rMS-RPBEl run on A15 V3Au [Pm-3n], Y substituting for Au, 1 in 8 finished: DOS within ~0.4 eV of EF = 1.317 states/eV per atom
hybrid DFT (HSE06) run on Ge7 Mo3 Si1 Ti1 [Pm], neutral Ti antisite on the Mo site (site 3 of 3), supercell size: 24 atoms finished: DOS within ~0.4 eV of EF = 0.345 states/eV per atom
DFT-PBEsol run on In1 Pd6 Sb1 [P6̄m2], neutral N interstitial, supercell size: 24 atoms finished: DOS within ~0.4 eV of EF = 0.432 states/eV per atom
hybrid DFT (HSE06) run on Ti2PdSi2 [P4/mbm], neutral Si-on-Pd antisite, 30-atom cell finished: DOS within ~0.4 eV of EF = 0.420 states/eV per atom
HSE12 run on Co1 Hf6 Se2 [P31m], Te at the Se position, 1 in every 6 substituted finished: DOS within ~0.4 eV of EF = 0.398 states/eV per atom
vdW-DF2 run on Ca1 P4 Y2 Zr1 [P2/m], Sc at the Zr position, 1 in every 4 substituted finished: DOS within ~0.4 eV of EF = 0.214 states/eV per atom
hybrid DFT (HSE06) run on Ni2 Si2 Zr1 [I4/mmm], Pd at the Ni position, 1 in every 10 substituted finished: DOS within ~0.4 eV of EF = 0.390 states/eV per atom
r2SCAN+D3(BJ)-ATM run on La6PtSe3S2 [P-1], neutral Se vacancy (site 2 of 2), 36-atom cell finished: DOS within ~0.4 eV of EF = 0.642 states/eV per atom
DFT-PBEsol run on Hf1 N6 V2 Zr3 [P1̄], neutral N self-interstitial, supercell size: 24 atoms (remark: doubtful: it relaxed to a cell whose proportions differ from the given one's by over 8%) finished: DOS within ~0.4 eV of EF = 0.368 states/eV per atom
r2SCAN-L run on Cu2 Ni1 Si1 [I4̄m2], neutral Cu antisite on the Ni site, supercell size: 32 atoms finished: DOS within ~0.4 eV of EF = 0.397 states/eV per atom
DFT-PBEsol run on NbW3Mo2 [P4/mmm], Hf substituting for W (next to 8 W), 1 in 12 finished: DOS within ~0.4 eV of EF = 0.461 states/eV per atom
DFT-PBEsol run on Ca2 Ge3 Pt1 [P6/mmm], Al at the Ge position, 1 in every 12 substituted finished: DOS within ~0.4 eV of EF = 0.334 states/eV per atom